Calculated properties

Compound & Space group & Case & Theory & Remark & Result & measured \\
\hline
cubic MoO$_{2}$(001) slab & Fd$\bar{3}$m & film thickness 4.1 Å & DFT-PBEsol & - & work function φ 4.9 eV & MoO2 (P21/c): work function = 5.9 eV (photoemission spectroscopy) \\
In2Ga2S3Se & Pm & - & DFT-PBE & - & calculated maximum bandgap in the neighbourhood of the Fermi energy 1.653 eV; calculated HOMO-LUMO gap 1.653 eV & - \\
In2GaSb3 & P3m1 & - & AM05 & - & calculated HOMO-LUMO gap 0.000 eV & - \\
cubic ordered GaAs$_{0.75}$P$_{0.25}$ & P$\bar{4}$3m & neutral missing As atom (v$_{\mathrm{As}}$), supercell size: 32 atoms & DFT (LDA) & doubtful & net spin magnetisation per cell 0.000 μB; maximum spin magnetic moment on a single atom 0.000 μB & - \\
orthorhombic Ir$_{2}$NiRuSi$_{8}$ & Cmmm & Ga atom occupying an Ir lattice site (Ga$_{\mathrm{Ir}}$), substituted fraction x = 1/4 & DFT (r2SCAN) & - & lattice constant a 7.949 Å; cell length b 11.35 Å; unit-cell parameter c 3.939 Å; avg. dopant–NN distance (8 neighbors) 2.588 Å; volumetric strain based on volume per atom 1.519 % & - \\
ordered Mg$_{0.5}$Cd$_{0.5}$S & - & (11$\bar{2}$0) surface slab, film thickness ~8 Å, {110}-oriented with respect to the parent cubic axes, Se in place of the outermost S & HSE06@PBE & - & calculated band-gap energy 3.0 eV & - \\
O3-CrKS$_{2}$(11$\bar{2}$0) slab & - & film thickness 7.2 Å & DFT-PBE & - & surface formation energy 0.6 J m⁻² & - \\
MoO$_{3}$-II & - & 2D slab, layer count 2 & HSE06@PBE & - & conduction band minimum below the vacuum level 6.3 eV & MoO3 (Pnma): electron affinity = 6.4 eV \\